Ag2Cu7 [C2/m], (100) surface, 5.2 Å film by MACE-MPA-0 (machine-learned potential) => γ_surf 1.14 J/m^2